cobalt disilicide, A-type step on the (111) surface, C1 (fluorite) structure, non-reconstructed stepped (112) surface, whole Si-Co-Si sandwich outermost, stoichiometric one-layer steps between 8.7 Å terraces, energetically second most favourable edge in PBEsol halfway between the chemical potential limits, edge coordination down to 5 at Si; RPBE on rescaled PBEsol geometries (remark: such dipoles came out smaller than the few measured ones); step dipole moment per repeat unit (positive when it reduces the work function) 0.255 D
ruthenium aluminide (Pm-3m), ledge along [011] on the (100) surface terminated by the Al layer, vicinal (6 -1 1), 12.6 Å terraces, step height one layer, no reconstruction, stoichiometric, lowest-energy PBEsol edge termination at mid-range μ, minimum edge CN = 6 on Al; GGA-PBEsol (remark: such dipoles came out smaller than the few measured ones); step dipole moment per repeat unit (positive when it reduces the work function) -0.717 D
molybdenum (Im-3m), step along the [01-1] direction, of the type produced by an offcut toward (111), on the (211)-oriented surface, non-reconstructed (433) vicinal slab, 1 ML step height, 6.3 Å terrace width; LDA on rescaled PBEsol geometries (remark: such dipoles came out smaller than the few measured ones); step dipole moment per repeat unit (positive when it reduces the work function) 0.121 D
titanium nitride (Fm-3m), close-packed ledge of type B (triangular microfacet) on the (111) surface, N-terminated,, unreconstructed monolayer-high step on vicinal (331) with 6.0 Å wide terraces, second most favorable edge termination in PBEsol at the midpoint of the chemical potential range, 2-fold N as its least coordinated atom, 0.33 extra N atoms per step repeat over bulk plus terraces; RPBE on rescaled PBEsol geometries (remark: such dipoles came out smaller than the few measured ones); step dipole moment per repeat unit (positive when it reduces the work function) -0.236 D
copper (Fm-3m), step running along the [1-10] direction on the (110) facet, non-reconstructed (3 3 -1) vicinal slab, 1 ML step height, 5.3 Å terrace width; RPBE on rescaled PBEsol geometries (remark: such dipoles came out smaller than the few measured ones); step dipole moment per repeat unit (positive when it reduces the work function) -0.030 D
rhodium (Fm-3m), step running along the [011] direction on the (100) facet, non-reconstructed (7 -1 1) vicinal slab, 1 ML step height, 9.3 Å terrace width; LDA on rescaled PBEsol geometries (remark: such dipoles came out smaller than the few measured ones); step dipole moment per repeat unit (positive when it reduces the work function) 0.100 D
iridium (Fm-3m), step running along the [011] direction on the (100) facet, non-reconstructed (3 -1 1) vicinal slab, 1 ML step height, 4.1 Å terrace width; LDA on rescaled PBEsol geometries (remark: such dipoles came out smaller than the few measured ones); step dipole moment per repeat unit (positive when it reduces the work function) 0.067 D
tantalum (Im-3m), step running along the [1-11] direction on the (110) facet, non-reconstructed (6 5 -1) vicinal slab, 1 ML step height, 14.7 Å terrace width; LDA on rescaled PBEsol geometries (remark: such dipoles came out smaller than the few measured ones); step dipole moment per repeat unit (positive when it reduces the work function) 0.316 D
nickel monoaluminide (Pm-3m), ledge along [011] on the (100) surface terminated by the Al layer, vicinal (2 -1 1), 4.0 Å terraces, step height one layer, no reconstruction, stoichiometric, lowest-energy PBEsol edge termination at mid-range μ, minimum edge CN = 6 on Al; LDA on rescaled PBEsol geometries (remark: rough, as it depends on the slab's thickness; such dipoles came out smaller than the few measured ones); step dipole moment per repeat unit (positive when it reduces the work function) 0.006 D
MoSi2, step along [3-31] on the (110) surface, C11b structure, unreconstructed, one layer high, from the vicinal (4 3 -3) surface with terraces 7.9 Å wide; r²SCAN+rVV10 on rescaled PBEsol geometries (remark: such dipoles came out smaller than the few measured ones); step dipole moment per repeat unit (positive when it reduces the work function) -0.031 D
Ru (P63/mmc), step along [1-210] (that of faces tilted towards (10-10)) on the (10-11) surface, unreconstructed, terrace ending in a close pair of planes, one layer high, from the vicinal (20-21) surface with terraces 8.5 Å wide, lowest-energy edge termination in PBEsol, whose least coordinated atom is Ru with 8 neighbours; r²SCAN+rVV10 on rescaled PBEsol geometries (remark: such dipoles came out smaller than the few measured ones); step dipole moment per repeat unit (positive when it reduces the work function) 0.064 D
Al (Fm-3m), open step along [11-2] on the (111) surface, unreconstructed, one layer high, from the vicinal (243) surface with terraces 8.5 Å wide; r²SCAN+rVV10 on rescaled PBEsol geometries (remark: such dipoles came out smaller than the few measured ones); step dipole moment per repeat unit (positive when it reduces the work function) -0.109 D
nickel disilicide, close-packed step with a triangular microfacet (type B) between (111) terraces, fluorite structure, unreconstructed, terrace ending in a whole Si-Ni-Si layer, one layer high, from the vicinal (331) surface with terraces 7.7 Å wide, third lowest-energy edge termination in PBEsol at midway chemical potentials, whose least coordinated atom is Si with 4 neighbours, with 1 more Si atom per period than the crystal and its terraces would have; GGA-PBEsol (remark: such dipoles came out smaller than the few measured ones); step dipole moment per repeat unit (positive when it reduces the work function) -0.305 D
tungsten disilicide, step running along the [1-11] direction on the (110) facet, C11b structure, unreconstructed, one layer high, from the vicinal (3 2 -1) surface with terraces 9.8 Å wide, third lowest-energy edge termination in PBEsol at midway chemical potentials, whose least coordinated atom is W with 5 neighbours, with 1 fewer Si atom per period than the crystal and its terraces would have; GGA-PBEsol (remark: such dipoles came out smaller than the few measured ones); step dipole moment per repeat unit (positive when it reduces the work function) 0.331 D